Simulation summary

Within r2SCAN meta-GGA, V2O5 (P4) is found to have a density ρ of 3.37 g/cm³, a ΔE vs. competing phases of 17 meV/atom and a cohesion energy of 5.82 eV per atom. Experimentally, V2O5 (Pmmn) has a cohesive energy of 5.6292 eV per atom (0 K). Experimentally, V2O5 (orthorhombic, Pmmn) has a density of 3.36 g/cm³.
Within optB86b-vdW, InF (Cmcm) is found to have a density ρ of 5.22 g/cm³ and a ΔE vs. competing phases of 54 meV/atom.
Ti4Ge2C3 (R-3m) was studied in r2SCAN meta-GGA, where its density ρ equals 5.48 g/cm³, its ΔE vs. competing phases equals 42 meV/atom, its cohesion energy equals 6.29 eV per atom and its DOS at the Fermi level equals 0.19 per eV per atom.
Ga4Ge9P10Te3 (Pm-3) was studied in r2SCAN+rVV10, where its density ρ equals 5.03 g/cm³, its ΔE vs. competing phases equals 78 meV/atom and its cohesion energy equals 3.63 eV per atom.
HfSi2N4 (R-3m) was studied in r2SCAN+rVV10, where its density ρ equals 6.32 g/cm³ and its cohesion energy equals 6.40 eV per atom.
Within r2SCAN meta-GGA, UReB4 (P-6) is found to have a density ρ of 12.48 g/cm³, a ΔE vs. competing phases of 143 meV/atom, a cohesion energy of 6.73 eV per atom and a DOS at the Fermi level of 0.41 per eV per atom.
Ti3TaO2 (P-6m2) was studied in r2SCAN meta-GGA, where its density ρ equals 7.99 g/cm³, its ΔE vs. competing phases equals 113 meV/atom, its cohesion energy equals 6.43 eV per atom and its DOS at the Fermi level equals 0.49 per eV per atom.
BaMgF4 (Cmc21) was studied in r2SCAN+rVV10, where its density ρ equals 4.63 g/cm³, its ΔE vs. competing phases equals 8 meV/atom and its cohesion energy equals 5.33 eV per atom. In experiments on it, the density is 4.539 g/cm³ (orthorhombic, 293 K, X-ray density).
RbPb2I5 (I4/mcm) was studied in vdW-DF3-opt2, where its density ρ equals 6.17 g/cm³ and its ΔE vs. competing phases equals 3 meV/atom.
Within r2SCAN meta-GGA, LaYMgTeSe3 (Pnma) is found to have a density ρ of 4.60 g/cm³, a ΔE vs. competing phases of 56 meV/atom and a cohesion energy of 4.68 eV per atom.
Ni2PtIn2Ga4 (P-3m1) was studied in r2SCAN meta-GGA, where its density ρ equals 8.86 g/cm³, its ΔE vs. competing phases equals 58 meV/atom, its cohesion energy equals 3.85 eV per atom and its DOS at the Fermi level equals 0.30 per eV per atom.
Within r2SCAN meta-GGA, SnGeO3 (R-3) is found to have a density ρ of 4.94 g/cm³ and a cohesion energy of 4.63 eV per atom.
Within r2SCANh, Sr16PbSn7O32 (P2/m) is found to have a density ρ of 5.87 g/cm³.
Within r2SCAN meta-GGA, Sc2NiCu3 (R-3m) is found to have a density ρ of 6.53 g/cm³, a ΔE vs. competing phases of 28 meV/atom, a cohesion energy of 4.34 eV per atom and a DOS at the Fermi level of 0.65 per eV per atom.
Within r2SCAN meta-GGA, Na15CuSi16O16N16 (P1) is found to have a density ρ of 3.01 g/cm³ and a ΔE vs. competing phases of 28 meV/atom.
Within r2SCAN meta-GGA, KLa16Au24Al7 (Cm) is found to have a density ρ of 10.15 g/cm³, a cohesion energy of 4.38 eV per atom and a DOS at the Fermi level of 0.611 per eV per atom.
Hf2NbC2N (P-3m1) (spin-paired calculation) was studied in r2SCAN meta-GGA, where its density ρ equals 11.44 g/cm³, its cohesion energy equals 7.80 eV per atom and its DOS at the Fermi level equals 0.192 per eV per atom.
Within r2SCAN meta-GGA, tetragonal TaO(PO4) is found to have a density ρ of 5.85 g/cm³, a ΔE vs. competing phases of 21 meV/atom and a cohesion energy of 6.41 eV per atom.
Ag4SnGe3P4H12I8Br4 (P1) was studied in HSEsol, where its density ρ equals 4.16 g/cm³ and its ΔE vs. competing phases equals 13 meV/atom.
Within r2SCAN meta-GGA, Co2GaGe2 (P-3m1) is found to have a density ρ of 8.23 g/cm³, a ΔE vs. competing phases of 50 meV/atom, a cohesion energy of 4.08 eV per atom and a DOS at the Fermi level of 0.30 per eV per atom.
Mg11Zn4ScS16 (I4/mmm) was studied in DFT (PBEsol), where its density ρ equals 3.29 g/cm³, its ΔE vs. competing phases equals 77 meV/atom and its DOS at the Fermi level equals 0.05 per eV per atom.
Cs2Ca2SbAs (Pmma) was studied in r2SCAN+rVV10, where its density ρ equals 3.80 g/cm³, its ΔE vs. competing phases equals 5 meV/atom and its cohesion energy equals 3.02 eV per atom.
Within r2SCAN meta-GGA, ZrMnP (Pnma) is found to have a density ρ of 6.62 g/cm³, a ΔE vs. competing phases of -58 meV/atom, a cohesion energy of 5.20 eV per atom and a DOS at the Fermi level of 0.27 per eV per atom.
InHfS2 (R3m) was studied in r2SCAN meta-GGA, where its density ρ equals 6.27 g/cm³, its ΔE vs. competing phases equals 70 meV/atom, its cohesion energy equals 4.95 eV per atom and its DOS at the Fermi level equals 0.42 per eV per atom.